Simulation summary

Crystal; System; Functional; Ge-O distance (bond to the leaving group) [Å]; Magnitude of the imaginary frequency [cm-1]; Ge-O distance (forming bond) [Å]; Angle between the forming bond and the bond to the leaving group [degrees]
first transition state in the aqueous cleavage of the Ge-O bond of Ge(OH)3-OH by acid hydrolysis with H3O⁺; "3 further explicit waters, etchant at 1 mol/L, associative path; at this point: Ge-O forms and H transfer"; B3LYP-D4/C-PCM; 1.875; 376; 2.176; 176